{"compound": "(101)-oriented monoclinic C6H15NO8 surface", "space_group": "P2_1, no. 4", "system": "outermost layer H, subsurface 2 H (out of C2H3O5), CH, CH (out of CH2), N, H (out of 3 H), HO, H, O, 2 H (out of 3 H), 2 H, H (out of CH2), O, C2HO5 (out of C2H3O5) and C4H2, from the bulk band edges", "method": "r2SCAN+rVV10", "ionization potential [eV]": 5.20}